Calculated properties

Task: estimate the TASK result for the hydrogen interstitial (H_i) in the vicinity of the bixbyite In<sub>2</sub>O<sub>3</sub>(001)–amorphous Al<sub>2</sub>O<sub>3</sub> interface (2.3 Å from interface 1 on the bixbyite In<sub>2</sub>O<sub>3</sub> side, q = +1: bonded to 1 O, q = -1: bonded to 2 In) (remark: one site in one model; one charge is only metastable; the same calculation in HSE06 missed its lab check).
Answer: E(+1/0) − E<sub>V</sub> in bixbyite In<sub>2</sub>O<sub>3</sub> 4.74 eV